Q: What does r²SCAN give for wurtzite ZnO (P63mc) (remark: the longest shear waves are probably too slow)?
A: The speed of sound of the slow TA branch averaged over all directions is 2.38 km s⁻¹ and the fast S-wave velocity VS1 averaged over propagation directions is 2.73 km s⁻¹.

Q: What does PBEsol (partly with r2SCAN force constants) give for β-Ga2O3 (C2/m) (remark: the longest shear waves are probably too slow)?
A: The speed of sound of the slow TA branch averaged over all directions is 3.08 km s⁻¹ and the fast S-wave velocity VS1 averaged over propagation directions is 3.97 km s⁻¹.